formula & case & method & remark & result \\
\hline
amorphous SiO2 surface with a coverage of 4.1 OH/nm² & etch step (*O)SiF3 + H2(g) → *OH + SiHF3(g) (H2 breaking the last Si-O back bond; once the site has reacted with 2 HF), at the Si that starts bonded to F at 1.56, F at 1.57, F at 1.57 and O at 1.60 Å, whose 1.60 Å bond breaks, 1.45 nm² cell & HSE06-D3(BJ)//r²SCAN+rVV10 & one patch of a glass that a learned potential made; one site of one small amorphous model; the surface is metastable, as it has a lower form & calculated gap of the thin slab with its surface states (before the step) 7.52 eV; highest occupied level of the slab (before the step, relative to vacuum) -9.15 eV; lowest unoccupied level of the slab (before the step, relative to vacuum) -1.63 eV; calculated gap of the thin slab with its surface states (at the transition state) 7.45 eV; calculated gap of the thin slab with its surface states (after the step, with any gaseous product gone) 7.49 eV; highest occupied level of the slab (after the step, with any gaseous product gone, relative to vacuum) -9.05 eV \\
(100) silicon with a 2×1 dimer reconstruction and every dimer atom singly F-terminated & etch step (*Si)2SiF2 + HCl(g) → (*Si)SiClF2 + *SiH (HCl breaking the Si-Si back bond; once the site has reacted with 1 F2), 1.18 nm² cell & HSE06-D3(BJ)//r²SCAN+rVV10 & its k-points omit Γ, so the gap may be too wide & calculated gap of the thin slab with its surface states (before the step) 1.91 eV; highest occupied level of the slab (before the step, relative to vacuum) -7.11 eV; lowest unoccupied level of the slab (before the step, relative to vacuum) -5.20 eV; calculated gap of the thin slab with its surface states (at the transition state) 1.70 eV; calculated gap of the thin slab with its surface states (with the products adsorbed) 2.03 eV \\
amorphous Si3N4 with 4.3 × 10¹⁴ F/cm² and 4.3 × 10¹⁴ NH/cm² & etch step F2(g) → F (on a further H) + F (on a further N), with the surface's N-H parted, which frees HF (the first reaction of F2 near the Si-N back bond of (*N)3SiF), at a site with one N that starts bonded to Si at 1.74, Si at 1.77 and Si at 1.79 Å, 1.16 nm² cell & HSE06-D3(BJ)//r²SCAN+rVV10 & one patch of a glass that a learned potential made; one site of one small amorphous model; the surface is metastable, as it has a lower form & calculated gap of the thin slab with its surface states (before the step) 4.97 eV; highest occupied level of the slab (before the step, relative to vacuum) -6.93 eV; lowest unoccupied level of the slab (before the step, relative to vacuum) -1.96 eV \\